Compound & Space group & Case & Theory & Remark & Result \\
\hline
hexagonal GaNiHf & P$\bar{6}$2m & - & PBEsol & - & DOS near E$_{F}$ (about ±0.2 eV) 0.319 states/eV per atom \\
PtAg3Cu4 & Pmm2 & - & PET-OMat-S (machine-learned potential) & - & lowest zone-centre optic mode frequency (negative when imaginary) 82.29 cm^-1 \\
Nb2SnTe6 & C2/m & - & MACE-MPA-0 (machine-learned potential) & doubtful: it includes the strain energy of another functional's geometry & ΔE$_{f}$ -0.2 eV/atom \\
Ti2FeRuCo2Al2 & P-4m2 & - & r2SCAN & - & volume per atom 12 Å³/atom \\
orthorhombic antimony selenide iodide (SbSeI) & Pnma & +2.25% biaxial strain in the (001) plane & rev-vdW-DF2 & - & E(ε) − E(0) 3.428 meV atom⁻¹; ⟨σ$_{∥}$⟩ (tension positive) 0.757 GPa \\
orthorhombic Ca$_{2}$Cs$_{4}$Cl$_{4}$IBr$_{3}$ & Amm2 & +1% uniaxial strain along [010] & PET-MAD-S 1.6 (machine-learned potential) & - & volume per atom 39 Å³/atom \\
tetragonal Cu$_{4}$TaHf$_{3}$ & P4/mmm & - & PBEsol & - & DOS near E$_{F}$ (about ±0.2 eV) 1.158 states/eV per atom \\
triclinic C$_{20}$H$_{14}$N$_{4}$ & P$\bar{1}$ & at 3 GPa & r²SCAN+D3(BJ)-ATM & - & volume per atom 8 Å³/atom \\